Within PBEsol, Li5NI2 in Immm is found to have a shear modulus (Hill average) of 13.87 GPa, a Young's modulus (Hill average) of 35.21 GPa, a Poisson's ratio (Hill average) of 0.269, a longitudinal speed of sound in a polycrystal of 3.713 km/s and a transverse speed of sound in a polycrystal of 2.087 km/s.

Fe3Se2 in Cmcm was studied in PET-OMat-S (machine-learned potential), where its shear modulus (Hill average) equals 39.58 GPa, its Young's modulus (Hill average) equals 97.88 GPa, its Poisson's ratio (Hill average) equals 0.236, its longitudinal speed of sound in a polycrystal equals 3.940 km/s, its transverse speed of sound in a polycrystal equals 2.315 km/s and its elastic Debye temperature equals 312.3 K.

1T-SnSe2 in #164 was studied in r2SCAN+D3(BJ), where its shear modulus (Hill average) equals 19.84 GPa, its Young's modulus (Hill average) equals 49.41 GPa, its Poisson's ratio (Hill average) equals 0.245, its longitudinal speed of sound in a polycrystal equals 3.176 km/s and its transverse speed of sound in a polycrystal equals 1.846 km/s.

Within MACE-MPA-0 (machine-learned potential), Pb3SnSSe3 in Cm is found to have a shear modulus (Hill average) of 20.74 GPa, a Young's modulus (Hill average) of 53.78 GPa, a Poisson's ratio (Hill average) of 0.297, a longitudinal speed of sound in a polycrystal of 3.146 km/s, a transverse speed of sound in a polycrystal of 1.691 km/s and an elastic Debye temperature of 183.2 K.

rock salt SnSe in #225 (Pmmn before relaxation) was studied in r2SCAN+rVV10, where its shear modulus (Hill average) equals 33.23 GPa, its Young's modulus (Hill average) equals 83.36 GPa, its energy relative to the Cmcm structure equals 17.27 meV/atom, its Poisson's ratio (Hill average) equals 0.255, its longitudinal speed of sound in a polycrystal equals 4.056 km/s and its transverse speed of sound in a polycrystal equals 2.328 km/s. When SnSe (Pnma) is measured, the Poisson's ratio is 0.37 (ultrasonic pulse echo), the longitudinal speed of sound is 2.73 km/s (ultrasonic pulse echo) and the transverse speed of sound is 1250 m/s, or 1.25 km/s (ultrasonic pulse echo). When SnSe (α, Pnma) is measured, the shear modulus is 16 GPa and the Young's modulus is 39 GPa.

Within PBEsol, tetragonal Cs4RbAuO2Te in #123 is found to have a shear modulus (Hill average) of 8.44 GPa, a Young's modulus (Hill average) of 22.26 GPa, an elastic constant C11 of 36.58 GPa, an elastic constant C12 of 8.40 GPa and an elastic constant C13 of 12.53 GPa.

Within EAM (force field), hexagonal CoNiCu2 in #187 is found to have a shear modulus (Hill average) of 63.26 GPa, a Young's modulus (Hill average) of 163.8 GPa, an elastic constant C11 of 241.5 GPa, an elastic constant C12 of 111.8 GPa, an elastic constant C13 of 60.60 GPa and an elastic constant C33 of 252.7 GPa.

Within LDA, trigonal Sn2TiS6 in #162 is found to have a shear modulus (Hill average) of 23.42 GPa, a Young's modulus (Hill average) of 59.64 GPa, an elastic constant C11 of 123.0 GPa, an elastic constant C12 of 40.22 GPa, an elastic constant C13 of 24.54 GPa and an elastic constant C33 of 39.05 GPa.

rhombohedral Na4ZnP2 in #166 was studied in PET-MAD-S 1.6+D3(BJ) (machine-learned potential), where its shear modulus (Hill average) equals 12.85 GPa, its Young's modulus (Hill average) equals 33.35 GPa, its elastic constant C11 equals 53.91 GPa, its elastic constant C12 equals 11.32 GPa, its elastic constant C13 equals 11.90 GPa and its elastic constant C33 equals 71.15 GPa.

tetragonal EuZnSbF in #129 was studied in SevenNet-0 (machine-learned potential), where its shear modulus (Hill average) equals 15.42 GPa, its Young's modulus (Hill average) equals 42.02 GPa, its elastic constant C11 equals 86.01 GPa, its elastic constant C12 equals 43.40 GPa, its elastic constant C13 equals 37.62 GPa and its elastic constant C33 equals 59.57 GPa.

rhombohedral GaAsO3 in #160 was studied in LDA (remark: doubtful: the cell is unstable against strain in DFT), where its shear modulus (Hill average) equals 22.57 GPa, its Young's modulus (Hill average) equals 63.40 GPa, its elastic constant C11 equals 239.1 GPa, its elastic constant C12 equals 139.1 GPa, its elastic constant C13 equals 41.79 GPa and its elastic constant C33 equals 146.3 GPa.

Pd8Ge in I4/mmm was studied in GFN1-xTB (tight binding) (remark: doubtful: it relaxed to a cell whose proportions differ from the given one's by over 8%), where its shear modulus (Hill average) equals 17.06 GPa, its Young's modulus (Hill average) equals 49.14 GPa, its elastic constant C11 equals 154.5 GPa, its elastic constant C12 equals 125.4 GPa, its elastic constant C13 equals 133.7 GPa and its elastic constant C33 equals 140.9 GPa.

orthorhombic Cu5Si in #38 was studied in PET-MAD-S 1.6 (machine-learned potential), where its shear modulus (Hill average) equals 54.54 GPa, its Young's modulus (Hill average) equals 145.2 GPa, its Poisson's ratio (Hill average) equals 0.331, its longitudinal speed of sound in a polycrystal equals 5.117 km/s, its transverse speed of sound in a polycrystal equals 2.571 km/s and its elastic Debye temperature equals 379.2 K.

trigonal Hg3Cd5S7Se in #156 was studied in Stillinger-Weber (force field), where its shear modulus (Hill average) equals 32.91 GPa, its Young's modulus (Hill average) equals 83.96 GPa, its elastic constant C11 equals 109.0 GPa, its elastic constant C12 equals 41.04 GPa, its elastic constant C13 equals 37.02 GPa and its elastic constant C33 equals 113.3 GPa.

orthorhombic Cd2LuPt in #63 was studied in PET-OMat-S (machine-learned potential), where its shear modulus (Hill average) equals 27.74 GPa, its Young's modulus (Hill average) equals 74.75 GPa, its Poisson's ratio (Hill average) equals 0.347, its longitudinal speed of sound in a polycrystal equals 3.227 km/s, its transverse speed of sound in a polycrystal equals 1.561 km/s and its elastic Debye temperature equals 187.3 K.

Within MACE-MPA-0 (machine-learned potential), hexagonal TiIrGa in #194 is found to have a shear modulus (Hill average) of 40.24 GPa, a Young's modulus (Hill average) of 111.4 GPa, an elastic constant C11 of 266.1 GPa, an elastic constant C12 of 171.8 GPa, an elastic constant C13 of 92.21 GPa and an elastic constant C33 of 228.5 GPa.

cubic CeIr3B in #221 was studied in SevenNet-l3i5 (machine-learned potential), where its shear modulus (Hill average) equals 37.62 GPa, its Young's modulus (Hill average) equals 106.1 GPa, its elastic constant C11 equals 308.9 GPa, its elastic constant C12 equals 141.8 GPa, its elastic constant C44 equals 20.59 GPa and its Poisson's ratio (Hill average) equals 0.410.

B4NPAs2 in P-4m2 was studied in MACE-MPA-0 (machine-learned potential) (remark: doubtful: it relaxed to a cell whose proportions differ from the given one's by over 8%), where its shear modulus (Hill average) equals 90.94 GPa, its Young's modulus (Hill average) equals 232.3 GPa, its elastic constant C11 equals 270.8 GPa, its elastic constant C12 equals 72.92 GPa, its elastic constant C13 equals 146.3 GPa and its elastic constant C33 equals 332.8 GPa.

Within PET-MAD-S 1.6 (machine-learned potential), monoclinic FrAg2CuS2 in #12 (remark: doubtful: it relaxed to a cell whose proportions differ from the given one's by over 8%) is found to have a shear modulus (Hill average) of 6.51 GPa, a Young's modulus (Hill average) of 16.60 GPa, a Poisson's ratio (Hill average) of 0.275, a longitudinal speed of sound in a polycrystal of 2.039 km/s, a transverse speed of sound in a polycrystal of 1.137 km/s and an elastic Debye temperature of 119.8 K.

monoclinic CdAsP in #5 was studied in PET-MAD-S 1.6 (machine-learned potential) (remark: doubtful: it relaxed to a cell whose proportions differ from the given one's by over 8%), where its shear modulus (Hill average) equals 11.95 GPa, its Young's modulus (Hill average) equals 32.21 GPa, its Poisson's ratio (Hill average) equals 0.348, its longitudinal speed of sound in a polycrystal equals 3.035 km/s, its transverse speed of sound in a polycrystal equals 1.467 km/s and its elastic Debye temperature equals 175.8 K.

Within MACE-MPA-0 (machine-learned potential), Ta2Mn3Au in P63/mmc is found to have a shear modulus (Hill average) of 49.21 GPa, a Young's modulus (Hill average) of 137.2 GPa, an elastic constant C11 of 311.4 GPa, an elastic constant C12 of 229.4 GPa, an elastic constant C13 of 153.4 GPa and an elastic constant C33 of 280.2 GPa.

trigonal Ni2PtCu4Al3 in #156 was studied in MACE-MPA-0 (machine-learned potential), where its shear modulus (Hill average) equals 32.91 GPa, its Young's modulus (Hill average) equals 90.34 GPa, its elastic constant C11 equals 163.8 GPa, its elastic constant C12 equals 115.5 GPa, its elastic constant C13 equals 63.65 GPa and its elastic constant C33 equals 254.5 GPa.

Within MACE-MPA-0 (machine-learned potential), orthorhombic MgSiB4 in #65 is found to have a shear modulus (Hill average) of 72.99 GPa, a Young's modulus (Hill average) of 190.9 GPa, a highest zone-centre vibration of the computed cell of 765.0 cm⁻¹, an energy relative to the P6/mmm order of 15.00 meV/atom, a Poisson's ratio (Hill average) of 0.308 and a longitudinal speed of sound in a polycrystal of 9.424 km/s.

Within PBEsol, orthorhombic GaAlAsSb in #26 is found to have a shear modulus (Hill average) of 33.46 GPa, a Young's modulus (Hill average) of 84.63 GPa, a Poisson's ratio (Hill average) of 0.265, a Vickers hardness (empirical estimate) of 5.053 GPa, a longitudinal speed of sound in a polycrystal of 4.703 km/s and a transverse speed of sound in a polycrystal of 2.661 km/s.